Calculated properties

Within PBEsol on r2SCAN+rVV10 geometries, the anatase polymorph of TiO2 ((101) film at -3% biaxial strain, space group C2/m, the ideal anatase cell's axes) (remark: this method missed its lab check) is found to have an a-axis high-frequency permittivity ε∞ of 6.49, an optical dielectric constant along the b axis of 7.09 and an optical-frequency dielectric constant for E ∥ c of 6.14.
a rutile TiO2 supercell (16 formula units) with 1 Mg and 2 Ta substituting for Ti atoms (lowest arrangement found, stress-free, space group Cm, the ideal rutile cell's axes a ≤ b) was studied in PBEsol on r2SCAN+rVV10 geometries (remark: this method missed its lab check; the rutile cell can't hold a distortion that may lower it), where its a-axis high-frequency permittivity ε∞ equals 6.76, its optical dielectric constant along the b axis equals 6.76 and its optical-frequency dielectric constant for E ∥ c equals 8.02.
the rutile polymorph of TiO2 ((111) film strained 50% of the way to the lattice of SnO2, space group Cc, the ideal rutile cell's axes a ≤ b) was studied in DFT (LDA) (remark: the same calculation in PBEsol on the r2SCAN+rVV10 structure missed its lab check), where its a-axis high-frequency permittivity ε∞ equals 7.09, its optical dielectric constant along the b axis equals 7.09 and its optical-frequency dielectric constant for E ∥ c equals 8.71.
a periodic stack of TiO2 and HfO2 (001) layers sharing one rutile lattice (2 and 2 cation planes in turn, stress-free, space group P-421m, the ideal rutile cell's axes a ≤ b) was studied in DFT (LDA) (remark: the same calculation in PBEsol on the r2SCAN+rVV10 structure missed its lab check; functionals give different space groups), where its a-axis high-frequency permittivity ε∞ equals 5.93, its optical dielectric constant along the b axis equals 5.93 and its optical-frequency dielectric constant for E ∥ c equals 6.64.
a periodically repeated stack of (001)-oriented TiO2 and ZrO2 layers on a common anatase lattice (2 and 2 cation planes in turn, stress-free, space group P21/m, the ideal anatase cell's axes a ≤ b) was studied in PBEsol on r2SCAN+rVV10 geometries (remark: this method missed its lab check), where its a-axis high-frequency permittivity ε∞ equals 5.48, its optical dielectric constant along the b axis equals 5.28 and its optical-frequency dielectric constant for E ∥ c equals 5.08.
Within DFT-PBEsol, (Y, H) co-doped rutile TiO2 (1 Ti-site Y and 1 interstitial H in 8 f.u.) (lowest arrangement found, stress-free, space group P1, the ideal rutile cell's axes a ≤ b) (remark: the same calculation in PBEsol on the r2SCAN+rVV10 structure missed its lab check) is found to have an a-axis high-frequency permittivity ε∞ of 6.12, an optical dielectric constant along the b axis of 6.17 and an optical-frequency dielectric constant for E ∥ c of 6.98.
layered perovskite Sr2TiO4 (Ruddlesden-Popper type) with Sn occupying 1 of the Ti sites in every 4 formula units (stress-free, space group P4/m, the ideal Ruddlesden-Popper cell's axes a ≤ b) was studied in PBEsol on r2SCAN+rVV10 geometries (remark: this method missed its lab check), where its a-axis high-frequency permittivity ε∞ equals 4.74, its optical dielectric constant along the b axis equals 4.74 and its optical-frequency dielectric constant for E ∥ c equals 4.61.
layered perovskite Sr2TiO4 (Ruddlesden-Popper type) with Ca occupying 1 of the Sr sites in every 4 formula units (stress-free, space group Cm, the ideal Ruddlesden-Popper cell's axes a ≤ b) was studied in PBEsol on r2SCAN+rVV10 geometries (remark: this method missed its lab check), where its a-axis high-frequency permittivity ε∞ equals 5.14, its optical dielectric constant along the b axis equals 5.13 and its optical-frequency dielectric constant for E ∥ c equals 4.83.
Within PBEsol on r2SCAN+rVV10 geometries, anatase TiO2 with 2 Sc for Ti and 1 Mo for Ti in 8 formula units (lowest arrangement found, stress-free, space group Cm, the ideal anatase cell's axes a ≤ b) (remark: this method missed its lab check) is found to have an a-axis high-frequency permittivity ε∞ of 6.28, an optical dielectric constant along the b axis of 6.13 and an optical-frequency dielectric constant for E ∥ c of 5.78.
Within DFT (LDA), rutile TiO2 with 1 Ti replaced by Al and 1 O by F in a supercell of 8 formula units (lowest arrangement found, (110) film at +2% biaxial strain, space group P1, the ideal rutile cell's axes a ≤ b) (remark: the same calculation in PBEsol on the r2SCAN+rVV10 structure missed its lab check) is found to have an a-axis high-frequency permittivity ε∞ of 6.32, an optical dielectric constant along the b axis of 6.31 and an optical-frequency dielectric constant for E ∥ c of 7.29.
Within PBEsol on r2SCAN+rVV10 geometries, SrSnO3 (perovskite) ((001) film at +3% biaxial strain, space group Pnma, pseudocubic axes a ≤ b) (remark: this method missed its lab check) is found to have an a-axis high-frequency permittivity ε∞ of 4.67, an optical dielectric constant along the b axis of 4.67 and an optical-frequency dielectric constant for E ∥ c of 4.54.
Within DFT (LDA), Ca-doped rutile TiO2 with 1 Ca replacing Ti and 1 O vacancy per 8 formula units (lowest arrangement found, stress-free, space group Cm, the ideal rutile cell's axes a ≤ b) (remark: the same calculation in PBEsol on the r2SCAN+rVV10 structure missed its lab check) is found to have an a-axis high-frequency permittivity ε∞ of 5.76, an optical dielectric constant along the b axis of 5.76 and an optical-frequency dielectric constant for E ∥ c of 6.37.
rutile TiO2 with 1 Al for Ti and 1 interstitial H in 8 formula units (lowest arrangement found, (001) film at 0% biaxial strain, space group P1, the ideal rutile cell's axes a ≤ b) was studied in DFT-PBEsol (remark: the same calculation in PBEsol on the r2SCAN+rVV10 structure missed its lab check), where its a-axis high-frequency permittivity ε∞ equals 6.37, its optical dielectric constant along the b axis equals 6.45 and its optical-frequency dielectric constant for E ∥ c equals 7.46.
CaHfO3 (perovskite) ((001) film at -2% biaxial strain, space group P21/m, pseudocubic axes a ≤ b) was studied in DFT-PBEsol (remark: the same calculation in PBEsol on the r2SCAN+rVV10 structure missed its lab check), where its a-axis high-frequency permittivity ε∞ equals 4.47, its optical dielectric constant along the b axis equals 4.38 and its optical-frequency dielectric constant for E ∥ c equals 4.50.
Within DFT-PBEsol, a rutile TiO2 supercell (8 formula units) with 1 La and 1 Sb substituting for Ti atoms (lowest arrangement found, stress-free, space group C2, the ideal rutile cell's axes a ≤ b) (remark: the same calculation in PBEsol on the r2SCAN+rVV10 structure missed its lab check; the rutile cell is partly reconstructed; functionals give different forms of the rutile cell) is found to have an a-axis high-frequency permittivity ε∞ of 5.61, an optical dielectric constant along the b axis of 5.61 and an optical-frequency dielectric constant for E ∥ c of 6.24.
SrTiO3 (perovskite) ((111) film at -0.5% biaxial strain, space group P-1, pseudocubic axes a ≤ b ≤ c) was studied in DFT (LDA) (remark: the same calculation in PBEsol on the r2SCAN+rVV10 structure missed its lab check), where its a-axis high-frequency permittivity ε∞ equals 6.33, its optical dielectric constant along the b axis equals 6.31 and its optical-frequency dielectric constant for E ∥ c equals 6.36.
Within PBEsol on r2SCAN+rVV10 geometries, La-doped rutile TiO2 with 2 La replacing Ti and 1 O vacancy per 12 formula units (lowest arrangement found, stress-free, space group P1, the ideal rutile cell's axes a ≤ b) (remark: this method missed its lab check; the rutile cell is probably only metastable; the rutile cell is partly reconstructed; the rutile cell can't hold a distortion that may lower it) is found to have an a-axis high-frequency permittivity ε∞ of 5.88, an optical dielectric constant along the b axis of 6.17 and an optical-frequency dielectric constant for E ∥ c of 6.43.
Within DFT (LDA), rutile-phase TiO2 with 1 substitutional Ge on the Ti sublattice per 8-formula-unit supercell ((101) film clamped to the lattice of MoO2, space group P1, the ideal rutile cell's axes) (remark: the same calculation in PBEsol on the r2SCAN+rVV10 structure missed its lab check) is found to have an a-axis high-frequency permittivity ε∞ of 6.04, an optical dielectric constant along the b axis of 6.34 and an optical-frequency dielectric constant for E ∥ c of 8.00.
Within DFT-PBEsol, La-doped rutile TiO2 with 2 La replacing Ti and 1 O vacancy per 8 formula units (lowest arrangement found, (110) film clamped to the lattice of SnO2, space group P1, the ideal rutile cell's axes a ≤ b) (remark: the same calculation in PBEsol on the r2SCAN+rVV10 structure missed its lab check; the rutile cell is probably only metastable; the rutile cell is partly reconstructed; for one orientation of the dopants) is found to have an a-axis high-frequency permittivity ε∞ of 4.77, an optical dielectric constant along the b axis of 4.88 and an optical-frequency dielectric constant for E ∥ c of 5.12.
Within DFT (LDA), rutile TiO2 with 2 Al for Ti and 1 O vacancy in 8 formula units (lowest arrangement found, (110) film at -2% biaxial strain, space group Cm, the ideal rutile cell's axes a ≤ b) (remark: the same calculation in PBEsol on the r2SCAN+rVV10 structure missed its lab check) is found to have an a-axis high-frequency permittivity ε∞ of 5.47, an optical dielectric constant along the b axis of 5.47 and an optical-frequency dielectric constant for E ∥ c of 6.35.
Within DFT-PBEsol, anatase-type TiO2 with Hf occupying 1 of the Ti sites in 8 formula units (stress-free, space group P-42m, the ideal anatase cell's axes a ≤ b) (remark: the same calculation in PBEsol on the r2SCAN+rVV10 structure missed its lab check) is found to have an a-axis high-frequency permittivity ε∞ of 6.49, an optical dielectric constant along the b axis of 6.49 and an optical-frequency dielectric constant for E ∥ c of 5.90.
Within PBEsol on r2SCAN+rVV10 geometries, the 16-formula-unit anatase TiO2 cell containing 1 Sr_Ti and 2 F_O (lowest arrangement found, stress-free, space group P-4m2, the ideal anatase cell's axes a ≤ b) (remark: this method missed its lab check) is found to have an a-axis high-frequency permittivity ε∞ of 6.17, an optical dielectric constant along the b axis of 6.17 and an optical-frequency dielectric constant for E ∥ c of 5.82.
perovskite SrHfO3 with 2 Al substituting for Hf and 1 O vacancy per 8 formula units (lowest arrangement found, stress-free, space group Amm2, pseudocubic axes a ≤ b ≤ c) was studied in PBEsol on r2SCAN+rVV10 geometries (remark: this method missed its lab check), where its a-axis high-frequency permittivity ε∞ equals 4.27, its optical dielectric constant along the b axis equals 4.27 and its optical-frequency dielectric constant for E ∥ c equals 4.27.
perovskite SrHfO3 with 1 Mg substituting for Hf and 1 O vacancy per 8 formula units (lowest arrangement found, stress-free, space group P1, pseudocubic axes a ≤ b ≤ c) was studied in DFT (LDA) (remark: the same calculation in PBEsol on the r2SCAN+rVV10 structure missed its lab check), where its a-axis high-frequency permittivity ε∞ equals 4.34, its optical dielectric constant along the b axis equals 4.31 and its optical-frequency dielectric constant for E ∥ c equals 4.32.